zirconium trialuminide (I4/mmm, no. 139), off-center substitutional H at the Al site, Wyckoff position 4c (Al), D0_23 phase; DFT-r2SCAN (remark: not checked against measurements); ΔE_f relative to the most stable H site (Al-rich limit set by E_f = 0 for a native defect) 1.78 eV; ΔE_f relative to the most stable H site (Zr-rich limit set by E_f = 0 for a native defect) 0.75 eV; relative formation energy of H (most stable site = 0) at chemical potentials midway between the two limits 1.21 eV
TiSi2 (Fddd), interstitial H, with a the shortest axis and c the longest; RPBE (remark: not checked against measurements); ΔE_f relative to the most stable H site (Ti-rich limit set by E_f = 0 for a native defect) 0.00 eV; ΔE_f relative to the most stable H site (Si-rich limit set by E_f = 0 for a native defect) 0.00 eV; relative formation energy of H (most stable site = 0) at chemical potentials midway between the two limits 0.00 eV
Ni2Al3 (P-3m1), off-center H on Al's site, the 1a Al site; DFT-PBEsol (remark: not checked against measurements); ΔE_f relative to the most stable H site (Ni-rich limit set by E_f = 0 for a native defect) 1.88 eV; ΔE_f relative to the most stable H site (Al-rich limit set by E_f = 0 for a native defect) 2.49 eV; relative formation energy of H (most stable site = 0) at chemical potentials midway between the two limits 2.19 eV
rhodium (Fm-3m, no. 225), off-center substitutional H at the Rh site; RPBE (remark: not checked against measurements); defect formation energy relative to the lowest-energy H site 1.30 eV
PtSi (Pnma), off-center H on Pt's site; RPBE (remark: not checked against measurements; the crystal distorts easily, so it may depend on the cell; may depend on the cell's size); ΔE_f relative to the most stable H site (Pt-rich limit set by E_f = 0 for a native defect) 0.84 eV; ΔE_f relative to the most stable H site (Si-rich limit set by E_f = 0 for a native defect) 0.00 eV; relative formation energy of H (most stable site = 0) at chemical potentials midway between the two limits 0.26 eV